## wurtzite gallium nitride, iron–lithium complex (Fe_Ga–Li_i), charge +1, spin 5/2, about Cs symmetry, nucleus: Ga with 4 N at 1.94 to 1.95 Å, 3.2 Å from the atom with the most spin, mean of 2 alike
HSE results
remark: the isotropic part lacks core polarization
⁶⁹Ga principal hyperfine coupling constant (smallest in magnitude): 4.94 MHz
intermediate-magnitude principal value of the ⁶⁹Ga hyperfine tensor: 5.70 MHz
⁶⁹Ga A-tensor eigenvalue of largest magnitude: 8.23 MHz

## freestanding (101)-oriented tetragonal ZrO2 (P42/nmc) thin film with a thickness of 6 cation layers, indexed on a 3.6 × 3.6 × 5.2 Å cell, with 2 H2O taken up on each face, doped with 2 Al for Zr and 1 O vacancy per 45 Å² cell, dopants in the outermost cation layer
PBEsol on r2SCAN+rVV10 geometries results
remark: not checked against measurements; includes a lasting rearrangement of the host
dissolution energy of α-Al₂O₃ in the host, with monoclinic ZrO2 expelled: 0.158 eV per Al

## Cl on O's site in amorphous Ga-Zn oxide (Ga:Zn = 5:1)
HISS results
remark: a learned potential made the glass; not checked against measurements
SD of the (+1/-1) CTL over sites: 0.38 eV

## β-ZrF4 (-111) surface, reaction Zr(C2H5)2* + F* + C2H6(g) → Zr(C2H5)3* + HF(g) at a top Zr atom (originally bonded to 6 F), lateral cell area of 1.80 nm²
r2SCAN+rVV10 results
remark: not checked against measurements
reaction energy of the ligand's uptake: 3.33 eV